Computed values

compound & space group & case & functional & remark & result \\
\hline
NaH$_{2}$S$_{2}$O$_{4}$ & C2, monoclinic & P-for-S substitution (3-fold site), 1 in every 8 substituted & r2SCAN+D3(BJ) & - & calculated largest energy gap near the Fermi level 2.940 eV; calculated energy separation between the highest filled and lowest empty states 0.915 eV \\
Sr2TiRuO6 & Fm-3m & V substituting for Ru, 1 in 4 & r2SCAN & - & N(E) within ~0.4 eV of E$_{F}$ 0.193 states/eV per atom; spin polarization near the Fermi level -95.93 %; total spin magnetic moment of the cell 5 Bohr magnetons; largest on-site spin moment 1.131 Bohr magnetons \\
(11-20) ZrTi$_{3}$C$_{2}$S$_{2}$ surface & P3m1, trigonal & 6.5 Å thick film & PBEsol & - & N(E) within ~0.2 eV of E$_{F}$ 0.575 states/eV per atom \\
LaRhGe & C2/m & (110) surface, 8.2 Å film & PBEsol & - & calculated electronic band gap 0.00 eV \\
BaAg2GaGe & - & (100) film, about 9 Å thick (on the ordered crystal's own axes) & PBEsol & - & N(E) within ~0.2 eV of E$_{F}$ 0.607 states/eV per atom \\
LiSr$_{2}$CuO$_{4}$ & P4/mmm, tetragonal & neutral Cu vacancy, periodic cell with 32 atoms & PBE0-1/3 & doubtful & calculated largest energy gap near the Fermi level 2.098 eV \\
(010) ScBi$_{3}$O$_{6}$ surface & P2$_{1}$/c, monoclinic & 6.2 Å thick film & HSE12s & - & calculated minimum direct band gap 3.545 eV \\
Ca$_{4}$MgSe$_{5}$ & R-3m, rhombohedral & - & PBEsol & - & calculated largest energy gap near the Fermi level 1.926 eV; calculated energy separation between the highest filled and lowest empty states 1.926 eV \\
(0001) Sc$_{4}$Ir$_{2}$Rh surface & R-3m, rhombohedral & 21.9 Å thick film & OFR2 & doubtful: it includes the strain energy of another functional's geometry & surface energy per unit area 1.19 J m⁻² \\
(10-10) Ag$_{2}$V$_{3}$S$_{6}$Te surface & P-62m, hexagonal & 4.7 Å thick film & r2SCAN & - & work function φ 5.13 eV \\
Ba$_{2}$ScBiO$_{6}$ & Fm-3m, cubic & Sb-for-Bi substitution, 1 in every 4 substituted & HSE06 & - & substitution energy -2.81 eV \\
(11-20) YAlCO surface & R-3m, rhombohedral & 3.4 Å thick film & PBEsol & - & surface energy per unit area 1.55 J m⁻² \\
Be$_{5}$Zn$_{5}$S$_{8}$Te$_{2}$ & Cm, monoclinic & - & PBEsol & - & calculated largest energy gap near the Fermi level 1.003 eV; calculated energy separation between the highest filled and lowest empty states 1.003 eV \\
MAX-phase Mo$_{2}$GaC & - & Mn-for-Mo substitution, 1 in every 16 substituted & PET-OMat-S (machine-learned potential) & - & substitution energy 0.17 eV \\
Co$_{3}$Al$_{3}$Si$_{4}$ & Im-3m, cubic & Sn-for-Al substitution, 1 in every 12 substituted & HSE06 & - & N(E) within ~0.4 eV of E$_{F}$ 0.230 states/eV per atom \\
Hg$_{2}$Zn$_{2}$S$_{3}$Se & Cm, monoclinic & - & r2SCAN & - & lattice constant a 14.96 Å; cell length b 4.021 Å; unit cell dimension c 7.029 Å \\
Fe$_{4}$Pt$_{4}$Pd$_{2}$Mn$_{5}$Ni & P2/m, monoclinic & - & HSE06 & not the ground state & N(E) within ~0.4 eV of E$_{F}$ 0.262 states/eV per atom; spin polarization near the Fermi level -24.71 %; largest on-site spin moment 4.213 Bohr magnetons \\
TaMnTe$_{2}$ & - & neutral Mn vacancy in a sheet, relative to the pure elements, supercell of 32 atoms & MACE-MPA-0 (machine-learned potential) & - & formation energy E$_{f}$ 0.26 eV \\
Mg$_{4}$LaZn & Pmma, orthorhombic & neutral Mg-on-Zn antisite, periodic cell with 24 atoms & r2SCAN & - & N(E) within ~0.4 eV of E$_{F}$ 0.517 states/eV per atom \\
SrAuBiSe3 & P21/m & neutral Se vacancy (next to 2 Bi, 2 Se and 3 Sr), 24-atom cell, from the pure elements & r2SCAN & - & formation energy E$_{f}$ 2.08 eV \\
Ir$_{4}$CuAl$_{5}$ & P4/mmm, tetragonal & - & vdW-DF-C09 & - & N(E) within ~0.2 eV of E$_{F}$ 0.197 states/eV per atom \\
Sc3Ir3Ge2Si & P31m & neutral Ir vacancy, 27-atom cell & r2SCAN & - & N(E) within ~0.4 eV of E$_{F}$ 0.383 states/eV per atom \\
BaNi$_{4}$O$_{8}$ & R-3m, rhombohedral & Co-for-Ni substitution (site 1 of 2), with 6.25% cobalt & MS-PBEl & - & N(E) within ~0.4 eV of E$_{F}$ 0.466 states/eV per atom; spin polarization near the Fermi level 82.89 %; total spin magnetic moment of the cell 7 Bohr magnetons; largest on-site spin moment 1.069 Bohr magnetons \\
In3AlGa2P6 & Cm & - & r2SCAN+rVV10 & - & calculated electronic band gap 1.63 eV \\